Simulation summary

Q: What does r²SCAN give for ScPd₆Si₄ in P-6m2?
A: The avg. Im ε_inter for λ from 800 to 2500 nm is 32.

Q: What does r²SCAN give for YNi2Al3 in P6/mmm?
A: The avg. Im ε_inter for λ from 800 to 2500 nm is 21.

Q: What does r²SCAN give for Mg3PtAl3Ge2 in P-62m?
A: The avg. Im ε_inter for λ from 800 to 2500 nm is 14.

Q: What does r²SCAN give for Ca₂InSi₂ in P4/mbm?
A: The avg. Im ε_inter for λ from 800 to 2500 nm is 23.